Calculated properties

Compound & Symmetry & Case & Method & Result \\
\hline
PaO(BO$_{3}$) & Amm2 & - & r²SCAN+rVV10 & E$_{f}$ -3.3 eV per atom \\
MoB2S4 & P3m1 & (0001) surface & r²SCAN+rVV10 & E$_{surf}$ 0.2 J/m^2 \\
AlSbO4 & P21/c & - & PBE0 & E$_{f}$ -2.2 eV per atom \\
Ba$_{2}$AsF & R-3m & - & HSE06+D3 & E$_{f}$ -2.2 eV per atom \\
NaTa$_{11}$B$_{4}$Bi$_{2}$ & I-4m2 & - & DFT-r2SCAN & density ρ 13.84 g/cc; formation energy with respect to competing phases 72 meV/atom; cohesive energy of the solid 6.94 eV per atom; DOS at the Fermi level 0.37 per eV per atom \\
Li$_{2}$Ca$_{5}$(CO$_{3}$)$_{6}$·2H$_{2}$O (100) & P2$_{1}$/c & - & HSE06, as a correction to r²SCAN+rVV10 & HSE06 ionization potential 6.87 eV; electron affinity χ of the lowest-energy surface calculated with HSE06 0.32 eV \\
Ni$_{5}$CuGe$_{2}$ (nickel copper germanide) & I4/mmm & (213)-oriented surface, nonmagnetic calculation & DFT-r2SCAN & E$_{surf}$ 1.9 J/m^2 \\
BeIn2SiO6 & P21/c & - & DFT-r2SCAN & E$_{f}$ -2.4 eV per atom \\